DFT results

Q: What does DFT-r2SCAN give for the (100) surface of PdCo2Ge2 [P4/mbm] (10.2 Å film) (remark: doubtful)?
A: The computed band-gap energy is 0.00 eV.

Task: estimate the DFT-r2SCAN result for a neutral Ga-on-Ba antisite in BaAu3Ga2 [P6/mmm] (36-atom cell).
Answer: D(E) averaged from about 0.4 eV below to about 0.4 eV above EF 0.383 states/eV per atom

Task: estimate the DFT-r2SCAN result for Mg4Ag6InHg [No. 10].
Answer: lattice parameter a 5.786 Å, b lattice parameter 4.670 Å, length of lattice vector c 8.162 Å, crystal density 7.979 g cm⁻³, mean nearest-neighbour (NN) spacing 2.838 Å and cell angle beta (conventional cell) 90.73 °

Task: estimate the DFT (LDA) result for Cs2K2CdAsP [R3m].
Answer: heat of formation -0.41 eV/atom

Task: estimate the DFT-PBEsol result for SrPt4P6 [No. 15].
Answer: heat of formation -0.87 eV/atom

Q: What does DFT-HSE06 give for a BaTiS4(001) slab [No. 15] (13.9 Å thick)?
A: The E_vac − E_CBM is 3.50 eV.

Q: What does PBE0 give for Sc2ZnSnN4 [No. 6]?
A: The computed largest energy gap near the Fermi level is 2.707 eV and the computed HOMO-LUMO gap is 2.707 eV.

Q: What does r2SCAN+D3(BJ) give for a two-dimensional crystal of Hf2SnS4Se2 [No. 8] (2L)?
A: The hole effective mass (harmonic mean over directions) is 0.392 m_0.

Task: estimate the rev-vdW-DF2 result for AgAuB2O4 [No. 5].
Answer: electron effective mass m* 0.80 m_0

Task: estimate the DFT (LDA) result for a neutral F vacancy (3-fold site) in CsMnF4 [P4/n] (24-atom cell).
Answer: total magnetization of the cell 17 Bohr magnetons and maximum site-projected spin moment 4.762 Bohr magnetons

Task: estimate the DFT-r2SCAN result for Mg3Cd2ZnS6 [No. 156].
Answer: lattice parameter a 4.028 Å and length of lattice vector c 19.68 Å

Task: estimate the DFT-PBEsol result for gold at the iron position in FeCo2Ga [No. 225] (1 in every 8 substituted) (remark: doubtful).
Answer: total magnetization of the cell 37.34 Bohr magnetons

Q: What does DFT-PBEsol give for a LaIn6(100) slab [No. 125] (9.8 Å thick)?
A: The specific surface energy is 0.83 J/m².

Task: estimate the TASK result for an InAl2NP2(100) slab [No. 119] (9.4 Å thick).
Answer: computed Eg (direct) 1.379 eV

Task: estimate the DFT-HSE06 result for La8Pt2Se2Te3S [No. 12].
Answer: D(E) averaged from about 0.4 eV below to about 0.4 eV above EF 0.540 states/eV per atom

Q: What does DFT-r2SCAN give for titanium at the niobium position in NbV2 [No. 227] (1 in every 8 substituted)?
A: The D(E) averaged from about 0.4 eV below to about 0.4 eV above EF is 1.371 states/eV per atom.